Within the study of a defect (r2SCAN+rVV10, against HSE06's band edges, with one trapped carrier's self-interaction removed), substitutional Si on the P site (SiP) in Al13AsP10Se3 (P3) is found to have a mid-gap defect formation energy in the most favourable chemical-potential limit of 0.71 eV.

Within the study of a defect (r2SCAN, against HSE06's band edges), the H interstitial (H_i) in scheelite-type HfGeO4 is found to have a mid-gap defect formation energy in the most favourable chemical-potential limit of 1.47 eV.

Within the study of a defect (r2SCAN+rVV10, against HSE06's band edges), Te on I's site in LiHgI3 (I-4) is found to have a mid-gap defect formation energy in the most favourable chemical-potential limit of 0.90 eV.

Within the study of a defect (r2SCAN, against HSE06's band edges), substitutional C on the N site (C_N) in LiAl2VN4 (I-42m) is found to have a mid-gap defect formation energy in the most favourable chemical-potential limit of 5.32 eV and an acceptor-related emission peak energy of 1.41 eV.

Substitutional B on the C site (BC) in hexachlorobenzene (C6Cl6) was studied in the study of a defect (r2SCAN+rVV10, against HSE06's band edges), where its mid-gap defect formation energy in the most favourable chemical-potential limit equals 2.89 eV.

Within the study of a defect (r2SCAN, against HSE06's band edges), substitutional Be on the Al site (BeAl) in YAlS3 (Pnma) is found to have a mid-gap defect formation energy in the most favourable chemical-potential limit of 0.71 eV.

Within the study of a defect (r2SCAN, against HSE06's band edges), the H interstitial (H_i) in Li3Ta2VO6 (Cmcm) is found to have a mid-gap defect formation energy in the most favourable chemical-potential limit of 2.27 eV and an E_f(H_i⁺) at the VBM referenced to H2(g) of 1.51 eV.

The H interstitial (H_i) in CuHgBe2GaTe5 (P21) was studied in the study of a defect (r2SCAN+rVV10, against HSE06's band edges), where its mid-gap defect formation energy in the most favourable chemical-potential limit equals 1.66 eV.

Substitutional Na on the Ca site (NaCa) in K3Ca12Bi4Se3Br9 (Pm-3n) was studied in the study of a defect (r2SCAN, against HSE06's band edges, with one trapped carrier's self-interaction removed), where its mid-gap defect formation energy in the most favourable chemical-potential limit equals 0.30 eV.

Within the study of a defect (r2SCAN+rVV10, against HSE06's band edges), substitutional Si on the As site (SiAs) in MgAl4As4Te (Cmc21) is found to have a mid-gap defect formation energy in the most favourable chemical-potential limit of 0.80 eV.

Within the study of a defect (r2SCAN, against HSE06's band edges), the H interstitial (H_i) in Ag6GeO4(SO4) (I41/amd) is found to have a mid-gap defect formation energy in the most favourable chemical-potential limit of 0.92 eV.

Interstitial H in Y3ZnPO3F2 (R-3m) was studied in the study of a defect (r2SCAN, against HSE06's band edges), where its mid-gap defect formation energy in the most favourable chemical-potential limit equals 0.59 eV.

Interstitial Au in GaAl(BO3)2 (R-3) was studied in the study of a defect (r2SCAN, against HSE06's band edges), where its mid-gap defect formation energy in the most favourable chemical-potential limit equals 9.25 eV and its mid-gap formation enthalpy ΔH_f of the Au interstitial (Δμ_Au = 0 relative to the element) equals 9.25 eV.

Substitutional Pb on the Bi site (PbBi) in Bi2MgS4 (Fd-3m) was studied in the study of a defect (r2SCAN, against HSE06's band edges, with one trapped carrier's self-interaction removed), where its mid-gap defect formation energy in the most favourable chemical-potential limit equals 0.25 eV and its acceptor-related emission peak energy equals 1.26 eV.

Within the study of a defect (r2SCAN, against HSE06's band edges, with one trapped carrier's self-interaction removed), substitutional Ca on the La site (CaLa) in SrLa2TaS6Cl (P21) is found to have a mid-gap defect formation energy in the most favourable chemical-potential limit of 0.70 eV.

Substitutional C on the N site (CN) in tetragonal CsN3 (I4/mcm) was studied in the study of a defect (r2SCAN, against HSE06's band edges), where its mid-gap defect formation energy in the most favourable chemical-potential limit equals 1.50 eV.

Within the study of a defect (r2SCAN+rVV10, against HSE06's band edges), interstitial H in CdBeTe2 (I-42d) is found to have a mid-gap defect formation energy in the most favourable chemical-potential limit of 1.70 eV.

The F interstitial (F_i) in Al2TeO6 (P-31m) was studied in the study of a defect (r2SCAN, against HSE06's band edges), where its mid-gap defect formation energy in the most favourable chemical-potential limit equals 5.49 eV and its mid-gap formation enthalpy ΔH_f of the F interstitial (Δμ_F = 0 relative to the element) equals 2.47 eV.

Li on Mg's site in MgSe (P63/mmc) was studied in the study of a defect (r2SCAN+rVV10, against HSE06's band edges, with one trapped carrier's self-interaction removed), where its mid-gap defect formation energy in the most favourable chemical-potential limit equals -0.33 eV.

Interstitial H in AgAl5S8 (F-43m) was studied in the study of a defect (r2SCAN, against HSE06's band edges), where its mid-gap defect formation energy in the most favourable chemical-potential limit equals 1.98 eV.

Within the study of a defect (r2SCAN+rVV10, against HSE06's band edges), the H interstitial (H_i) in LiIn2AlSb2Te2 (P-421m) is found to have a mid-gap defect formation energy in the most favourable chemical-potential limit of 1.71 eV.

Within the study of a defect (r2SCAN+rVV10, against HSE06's band edges), Si on P's site in PbP2N4 (Pna21) is found to have a mid-gap defect formation energy in the most favourable chemical-potential limit of 1.06 eV.

Within the study of a defect (r2SCAN, against HSE06's band edges), interstitial H in InAlO3 (C2/m) is found to have a mid-gap defect formation energy in the most favourable chemical-potential limit of -0.16 eV.

The H interstitial (H_i) in Er6MgGe2S14 (P3) was studied in the study of a defect (r2SCAN, against HSE06's band edges), where its mid-gap defect formation energy in the most favourable chemical-potential limit equals 1.10 eV.